{"formula": "N on O's site near the interface of amorphous Al2O3 on amorphous InGaZnO4", "case": "1.8 Å into the amorphous InGaZnO4 from interface 2, at a site bonded to 2 In + 2 Zn", "xc": "HISS", "remark": "one site in one model; shallow levels aren't counted; includes a wider rearrangement of the stack; a more oxidized form may be more stable", "stable charge state at the a-InGaZnO₄ VBM [e]": 5, "defect charge state with the Fermi level at the conduction band edge of amorphous InGaZnO₄ [e]": -1}
{"formula": "cubic Y₂O₃", "sg": "Ia3̄", "case": "bixbyite-type, (011)[100] shear, remaining stresses relaxed", "xc": "DFT-PBEsol", "true shear stress at a shear strain of 21% [GPa]": 13.4, "true shear stress at a shear strain of 22.8% [GPa]": 13.8, "true shear stress at a shear strain of 24.5% [GPa]": 13.5}
{"formula": "beta-Ga₂O₃", "sg": "C2/m", "case": "Zn_Ga-Al_Ga pair, charge 0, spin 1/2, on the Ga site with 4 O at a mean 1.84 Å and the Ga site with 6 O at a mean 2.00 Å, about C1 symmetry, nucleus: Al with 6 O at 1.87 to 1.99 Å, part of the defect, 1.96 Å from the atom with the most spin", "xc": "PBEsol on HSE06 geometries", "remark": "the isotropic part lacks core polarization", "²⁷Al isotropic hyperfine coupling constant [MHz]": -13.3, "²⁷Al anisotropic hyperfine constant b (A∥ = a + 2b) [MHz]": 0.62}
{"formula": "amorphous indium gallium zinc oxide with an atomic ratio of In:Ga:Zn = 10:1:1", "case": "14 O atoms (those within 4 Å of the defect) at an O vacancy (charge 0; the missing O was bonded to 4 In; nearest metals In at 1.8 Å, In at 2.0 Å, In at 2.4 Å, In at 2.7 Å and In at 3.9 Å)", "xc": "DFT-r2SCAN", "remark": "not checked against measurements; a learned potential made the glass", "average O 1s XPS binding-energy shift (initial-state approximation, referenced to the same atoms without the defect) [eV]": 0.05}
{"formula": "α-cristobalite SiO2(101) with 4.9 single silanols per nm²", "case": "band of the O-H stretch of weakly hydrogen-bonded OH bonded to Si (one mode per cell) at the reacting site after the step O-HfCl3* + Me2NNH2 → O-HfCl2(NHNMe2)* + HCl (earlier: HfCl4 binds at O-H and loses Cl as HCl), 1.6 nm² cell", "xc": "DFT-PBEsol", "remark": "the product may have lower forms", "average length of the bonds undergoing the stretching vibration [Å]": 0.975}
{"formula": "monolayer of Ga₂Se₂Te adopting the α-In₂Se₃ structure, layer sequence Te–Ga–Se–Ga–Se from top to bottom", "case": "reversed form (fourfold metal above) on the polar form's lattice, polar form being the one with its fourfold metal below", "xc": "DFT (LDA)", "remark": "not checked against measurements; the gap closes away from the polar form, so it's sensitive to the k-mesh", "energy difference ΔE with respect to the polar phase [meV per 5-atom cell]": 30.10}
{"formula": "bare Cu(100) surface", "case": "ordered monolayer of the phosphonic acid C6H6F9O3P (R-PO(OH)2 → RPO3H* + ½ H2, R = 1H,1H,2H,2H-perfluorohexyl), 2.63 molecules per square nanometre, with 1 in the computational cell", "xc": "optB88-vdW on rev-vdW-DF2 geometries", "remark": "this kind of calculation missed its lab check; such changes were mostly too negative; noisy by about 0.05 eV", "work function shift relative to the uncoated surface [eV]": -0.64}
{"formula": "the aqueous cleavage of the Sn-O bond of Sn(CH3)(OH)2-OSn(OH)2CH3 (a cluster model of a tin-oxo resist) by HF", "case": "3 further explicit waters, etchant at 1 mol/L, an alternative to the lowest path found, a path on which the metal first binds the new group", "xc": "PBE0-D3(BJ)/SMD//B3LYP-D4", "remark": "this method missed its lab check; the metal has fewer neighbors than in many solids, so may react far more easily than its film; the metal may hold too few waters; ωB97M-V's barriers on metals are below measured ones; forms with a further bridge, which can be much lower, were left out", "ΔG‡ at 25 °C (maximum rise in G from the reactants or any prior minimum) [kJ/mol]": 32.1}
{"formula": "zinc-blende GaAs", "sg": "F-43m", "case": "interstitial C, net spin 2 μB at charge 0 and 1 μB at charge -1", "xc": "DFT-HSE06", "remark": "the spin is unsure; such energies were too low in their lab check", "vertical photoionization energy for electron emission from charge state -1 [eV]": 0.70, "vertical luminescence energy for valence-band hole capture, initial defect charge -1 [eV]": 0.65}
{"formula": "hexagonal MoC", "sg": "P6̄m2", "case": "Be diffusing by the vacancy mechanism, C-site species + V_C pair, chemical-potential range cut off by elemental precipitation or spontaneous vacancies, stability against other compounds not imposed", "xc": "PBEsol on r2SCAN geometries", "remark": "the same calculation in r2SCAN missed its lab check; diffusion in real samples may be far faster", "activation energy for diffusion including vacancy formation in the molybdenum-rich limit [eV]": 3.59, "activation energy for diffusion including vacancy formation in the carbon-rich limit [eV]": 4.04}
{"formula": "Zr(NMe2)4 adsorbed on hydroxylated bixbyite In2O3(111), with 3.4 bridging OH per nm²", "case": "coverage 0.56 per nm², reacted: ZrC8H25N4 (with H from the surface, on In and O)", "xc": "r2SCAN+rVV10", "remark": "not checked against measurements; other products may be lower", "energy change on reactive adsorption of the gas-phase molecule (negative if exothermic) [eV]": -2.89}
{"formula": "wurtzite AlN", "sg": "P63mc", "case": "Sc on Al's site next to Zr on Al's site, charge +1, atom: N with 2 Al at 1.88 to 1.89 Å, 1 Zr at 2.03 Å and 1 Sc at 2.10 Å, 2.0 Å from the defect", "xc": "PBEsol ΔSCF on r2SCAN geometries", "remark": "such values missed their lab check", "N 1s BE shift vs. pristine crystal [eV]": 0.40}
{"formula": "amorphous indium gallium zinc oxide with an atomic ratio of In:Ga:Zn = 2:1:3", "case": "O atom (of a hydroxyl; neighbours In at 2.15 Å (which has 6 O), In at 2.17 Å (5 O), In at 2.40 Å (6 O); H at 0.994 Å; 0.99 Å from the defect) at interstitial H (charge +1; as a hydroxyl; nearest metals In at 2.6 Å, Ga at 2.6 Å, In at 2.7 Å, In at 3.1 Å and In at 3.2 Å), broadening = 1 eV, energy calibrated to expt. ZnO peak", "xc": "LAK with a full core hole on r2SCAN geometries", "remark": "not checked against measurements; a learned potential made the glass; includes a lasting rearrangement of the glass", "O K-edge absorption cross section at the 1st of 3 peaks [Mb]": 0.71, "cross section at the 2nd of 3 maxima in the O K-edge NEXAFS [Mb]": 0.84, "σ_abs at the 3rd of 3 O K-edge peaks [Mb]": 1.23}
{"formula": "bare tetragonal SrTiO3(001), SrO-ended", "case": "ordered monolayer of the thiol C6H6S (R-SH → RS* + H*, R = phenyl, H* on a surface anion)", "xc": "rev-vdW-DF2", "remark": "this kind of calculation missed its lab check; at one density or more, protons moved, so the layer isn't quite the equation's product", "packing density with the lowest energy per molecule among 2.2, 3.3 and 4.95 [molecules/nm²]": 2.20}
{"formula": "0.25 ML O(hcp)/Ru(0001)-(2×2)", "case": "Ti atom (in Br3Ti; bonded to 3 Br, and to O and 2 Ru of the surface) of reacted TiBr4 (split into Br3Ti (on O and Ru) and Br (on Ru)), adsorption density 0.99 nm⁻²", "xc": "PBEsol ΔSCF on r2SCAN+rVV10 geometries", "remark": "its lab check passed, but had no case like this; its calibration, in a metal, may not carry over; other products may be lower; less sure for a transition metal in a compound", "Ti 2p3/2 core-level binding energy relative to EF (calibrated against one experimental peak) [eV]": 455.01}
{"formula": "Cl occupying the oxygen site in a-InGaZnO₄ cooled from the melt at 270 K/ps", "case": "at an O site with original Zn–O bonds of 1.87 and 1.98 Å and In–O bonds of 2.08 and 2.22 Å, EF at the CBM, referenced to ½Cl₂ and ½O₂", "xc": "DD-PBE0", "remark": "a learned potential made the glass; not checked against measurements; one site in one model; includes a lasting rearrangement of the glass", "defect formation energy, q = +1 [eV]": 1.34}
{"formula": "interstitial N in the Nb(110) subsurface", "case": "1.6 N/nm², most stable site at a depth of 2.15–4.3 Å", "xc": "rev-vdW-DF2", "maximum displacement of the host atoms [Å]": 0.48, "strain energy in the host matrix [eV]": 0.94}
{"formula": "calcium- and titanium-codoped wurtzite Al₀.₆₇Sc₀.₃₃N, with 8.33% and 8.33% of cation sites occupied, respectively", "case": "fully relaxed, single Al₂₄Sc₁₆Ti₄Ca₄N₄₈ SQS", "xc": "r2SCAN+rVV10", "ρ [g/cm^3]": 3.412, "effective polar phonon frequency normal to the c axis [cm⁻¹]": 578, "effective frequency of polar phonons polarized along c [cm⁻¹]": 446}
{"formula": "N dangling bond (backed by two Si) with S in place of the N near the interface of SiO2 on Si3N4", "case": "4.4 Å deep in a-Si₃N₄, measured from interface 1", "xc": "HISS", "remark": "one site in one model; shallow levels aren't counted", "stable charge state at the a-Si₃N₄ VBM [e]": 2, "defect charge state with the Fermi level at the conduction band edge of amorphous Si₃N₄ [e]": 0.00}
{"formula": "thermal ALD of MoSi₂ on Si-terminated hexagonal MoSi₂(101̄1) from MoF₆, then SiHCl₃, then H₂", "case": "doses: 10 Pa for 2 s then 100 Pa for 10 s then 100 Pa for 10 s, with 5 s purges", "xc": "a mean-field microkinetic model on rev-vdW-DF2 (worse than guessing on published processes)", "remark": "this model missed its lab check; saturation is unsure, as dense layers rebuild the surface; self-limited growth, off the film's composition", "net Mo deposition per ALD cycle at 300 °C [atoms/nm²]": 0.66, "net Si deposition per ALD cycle at 300 °C [atoms/nm²]": 0.063, "net Mo deposition per ALD cycle at 400 °C [atoms/nm²]": 1.9, "net Si deposition per ALD cycle at 400 °C [atoms/nm²]": 0.12}
{"formula": "amorphous indium gallium zinc oxide with an atomic ratio of In:Ga:Zn = 5:1:3", "case": "O atom (bonded to 2 In and 2 Zn; 3.00 Å from the defect) at interstitial H (charge +1; as a hydroxyl; nearest metals Zn at 2.6 Å, In at 2.6 Å, In at 2.7 Å, In at 2.7 Å and In at 2.8 Å)", "xc": "DFT-r2SCAN", "remark": "such values missed their lab check; a learned potential made the glass", "¹⁷O quadrupole coupling C_Q (eQV_zz/h) [MHz]": -1.72, "electric-field-gradient (EFG) asymmetry η": 0.46}
{"formula": "amorphous gallium-zinc oxide (1:5 Ga:Zn)", "case": "Zn atom (bonded to 4 O; 3.20 Å from the defect) at interstitial H (charge -1; as H on metal; nearest metals Zn at 1.7 Å, Zn at 1.8 Å, Zn at 2.9 Å, Zn at 3.0 Å and Ga at 3.1 Å)", "xc": "HSE06 on r2SCAN geometries", "remark": "such values missed their lab check; a learned potential made the glass; usually not the lowest form at this charge", "⁶⁷Zn NMR quadrupolar coupling parameter C_Q [MHz]": -28.7}
{"formula": "diamond-cubic Ge", "case": "S_Ge-Ga_Ge pair, net spin moment: 1 μB for charge 0, 0 μB for charge -1", "xc": "HISS", "remark": "it has rearranged away from the named sites; this method missed its lab check", "(0/-) defect level above the top of the valence band [eV]": 0.88, "(0/-) defect level below the bottom of the conduction band [eV]": 0.18}
{"formula": "uncovered (1̄11) face of HfO₂ in the monoclinic phase", "case": "one impact of a neutral 25 eV Br atom, normal incidence, aimed 0.1 Å from the highest Hf atom, on a line passing 1.69 Å from O at the top and 0.10 Å from Hf 0.9 Å below the top, slab at 0 K, depth measured below the host's highest atom, negative above it", "xc": "r2SCAN molecular dynamics", "remark": "the total energy wasn't well conserved; one trajectory, not a mean", "increase in potential energy at t = 1.2 fs [eV]": -0.08, "increase in potential energy at t = 9.2 fs [eV]": -0.21, "increase in potential energy at t = 17.3 fs [eV]": -0.51, "increase in potential energy at t = 25.3 fs [eV]": -0.72, "increase in potential energy at t = 33.5 fs [eV]": 3.20, "increase in potential energy at t = 42.8 fs [eV]": 17.65}